DFT results

We ran HSE06 on Mo on Bi's site in rhombohedral Bi2Se3 in R-3m and found that its d<sub>min</sub>(Mo–Se), q = +1 is 2.54 Å, its Mo displacement from the ideal lattice site, charge state +1 is 0.24 Å, its d<sub>min</sub>(Mo–Se), q = 0 is 2.64 Å and its Mo displacement from the ideal lattice site, charge state 0 is 0.27 Å.